Computed values

formula & theory & remark & energy of Zn in the substitutional position above its ground-state configuration there [eV] & energy of the Zn_Rh–V_Rh pair relative to the most stable Zn state there [eV] & energy of the Zn interstitial/interstitialcy relative to the lowest-energy Zn configuration there [eV] \\
\hline
Zn diffusion along the Σ3 (112)[1-10] symmetric tilt grain boundary in fcc Rh & RPBE & the same calculation in r2SCAN missed its lab check & 0.00 & 1.26 & 1.83 \\